mBEEF predicts that ordered HfSi₀.₅Ge₀.₅O₄ [I4̄m2, No. 119] has a mixing energy relative to HfSiO₄ and HfGeO₄ in the I41/amd structure of 6.693 meV/atom.